First-principles data

amorphous Al38Nb30Mg18Hf14 oxide; r2SCAN with HSE06's shift (remark: a learned potential made the glass); computed band gap energy by the Tauc method: 4.449 eV; refractive index at 633 nm: 1.924
a-Se-Ge-As (25 at.% Ge and 22 at.% As, balance Se); r2SCAN with HSE06's shift (remark: a learned potential made the glass; this method failed a lab check: Tauc gap, between like materials); computed band gap energy by the Tauc method: 1.403 eV
a-Te-Ga-Se (26 at.% Ga and 9 at.% Se, balance Te); r2SCAN with HSE06's shift (remark: a learned potential made the glass; this method failed a lab check: Tauc gap, between like materials); computed band gap energy by the Tauc method: 0.780 eV
amorphous titanium niobium germanium oxide (Nb/(Ti+Nb+Ge) = 0.36, Ge/(Ti+Nb+Ge) = 0.26); r2SCAN with HSE06's shift (remark: a learned potential made the glass); computed band gap energy by the Tauc method: 4.269 eV; refractive index at 633 nm: 2.108
amorphous Ta72Mg28 oxide; r2SCAN with HSE06's shift (remark: a learned potential made the glass); computed band gap energy by the Tauc method: 4.683 eV; refractive index at 633 nm: 2.052
amorphous bismuth aluminum tellurium oxide (Bi/(Bi+Al+Te) = 0.35, Al/(Bi+Al+Te) = 0.19); r2SCAN with HSE06's shift (remark: a learned potential made the glass); computed band gap energy by the Tauc method: 3.621 eV; refractive index at 633 nm: 2.155
a-Ge-Te-Si-Se (30 at.% Te, 22 at.% Si and 17 at.% Se, balance Ge); r2SCAN with HSE06's shift (remark: a learned potential made the glass; this method failed a lab check: Tauc gap, between like materials); computed band gap energy by the Tauc method: 0.965 eV
amorphous Hf66Al22Zr12 oxide; r2SCAN with HSE06's shift (remark: a learned potential made the glass); computed band gap energy by the Tauc method: 5.437 eV; refractive index at 633 nm: 2.026
a-Ge-Se-Te-Sb (27 at.% Se, 18 at.% Te and 5 at.% Sb, balance Ge); r2SCAN with HSE06's shift (remark: a learned potential made the glass; this method failed a lab check: Tauc gap, between like materials); computed band gap energy by the Tauc method: 0.564 eV
a-SiAlON (21.9 at.% Si, 18.6 at.% Al, 35.1 at.% O and 24.4 at.% N); r2SCAN with HSE06's shift (remark: a learned potential made the glass); computed band gap energy by the Tauc method: 5.201 eV; refractive index at 633 nm: 1.774
amorphous aluminum zirconium silicon titanium oxide (Zr/(Al+Zr+Si+Ti) = 0.26, Si/(Al+Zr+Si+Ti) = 0.25, Ti/(Al+Zr+Si+Ti) = 0.07); r2SCAN with HSE06's shift (remark: a learned potential made the glass); computed band gap energy by the Tauc method: 4.690 eV; refractive index at 633 nm: 1.803
a-SiYZrON (20.1 at.% Si, 9.1 at.% Y, 8.7 at.% Zr, 43.4 at.% O and 18.6 at.% N); r2SCAN with HSE06's shift (remark: a learned potential made the glass); computed band gap energy by the Tauc method: 3.989 eV; refractive index at 633 nm: 1.973